Calculated properties

1. TiCoPtRu (#47): GGA-PBE lowest ω_opt(Γ) (< 0 if imaginary) 129.0 1/cm
2. fluorite-type Al2Cu, at 10 GPa: PET-OMat-S (machine-learned potential) lowest ω_opt(Γ) (< 0 if imaginary) 299.4 1/cm
3. FeNiGe2O6 (R-3): MACE-MPA-0 (machine-learned potential) (remark: not the ground state) lowest ω_opt(Γ) (< 0 if imaginary) 146.1 1/cm
4. Zr2HfSiO8 (#65): SevenNet-l3i5 (machine-learned potential) lowest ω_opt(Γ) (< 0 if imaginary) 94.99 1/cm
5. ordered Sc0.5In0.5N (#31), +2.4% uniaxial strain along [001], other dimensions held: r²SCAN lowest ω_opt(Γ) (< 0 if imaginary) 97.98 1/cm, orientationally averaged electronic relative permittivity εr,∞ 6.427, orientationally averaged refractive index in the long-wavelength limit 2.535
6. AgGaO2 (#166), on the lattice of AgInO2: GGA-PBEsol lowest ω_opt(Γ) (< 0 if imaginary) 78.59 1/cm
7. MgZn3S2Se2 (#156), -1.5% uniaxial strain along [0001]: GGA-PBE lowest ω_opt(Γ) (< 0 if imaginary) 43.82 1/cm
8. AlBiO3 (R-3), +2.4% biaxial strain in the (0001) plane: PBE+D3(BJ) lowest ω_opt(Γ) (< 0 if imaginary) 107.3 1/cm